DFT results

bare Ir(111), surface Ir atom (bonded to 9 Ir, and to Ru of the adsorbate; level with the adsorbate-free surface's top heavy atom) beside intact adsorbed RuO4, coverage 0.98 per nm² | RPBE ΔSCF on r2SCAN+rVV10 geometries (remark: its lab check passed, but had no case like this; at best metastable, as a reacted form is lower) | Ir 4f7/2 binding energy (referenced to the Fermi level, calibrated to one measured line): 60.48 eV | Ir 4f7/2 binding energy shift relative to the substrate peak: -0.32 eV